substitutional tungsten (W_Ga) near the interface in an amorphous SiO2-on-InGaZnO4 stack, both layers amorphous, 2.7 Å into the a-InGaZnO4 from interface 1 by HSE06 (remark: one site in one model; shallow levels aren't counted; includes a wider rearrangement of the stack) => lowest-formation-energy charge state across the whole amorphous InGaZnO4 band gap 3 e